hexagonal La2O3 (P-3m1), pair made of a nitrogen-on-oxygen substitution and a nitrogen-on-oxygen substitution (NO–NO), charge +1, spin 1/2, on the O site with 6 La at a mean 2.73 Å and the O site with 4 La at a mean 2.39 Å, about Cs symmetry; DD-PBE0 on HSE06 geometries (remark: this charge is never the stable one); N↑ − N↓ summed over all La atoms 0.09 electrons; N↑ − N↓ summed over all N atoms 0.85 electrons; N↑ − N↓ summed over all O atoms 0.06 electrons